First-principles data

Task: estimate the transition-state theory on HSE06-D3(BJ)//r²SCAN+rVV10 result for the reaction Ru(CO)3(dmbd·H)* + H2 → RuH(CO)3* + dmbd·H2 on methylated amorphous SiO2 (a model of SiOCH), with 2.8 Si-CH3 and 1.4 OH per nm², carrying the product of O-H* + Ru(dmbd)(CO)3 → O-Ru(CO)3(dmbd·H)* (10 Pa gas pressure, 1.45 nm² cell) (remark: not checked against measurements; a higher saddle may lie on the way; one patch of a glass that a learned potential made; the slab may have a lower form).
Answer: log₁₀ of the net reaction rate per surface site (s⁻¹) at 150 °C, side reactions ignored -6.4, log₁₀ of the net reaction rate per surface site (s⁻¹) at 250 °C, side reactions ignored -4.5, log₁₀ of the net reaction rate per surface site (s⁻¹) at 350 °C, side reactions ignored -3.1 and log₁₀ of the net reaction rate per surface site (s⁻¹) at 450 °C, side reactions ignored -2.1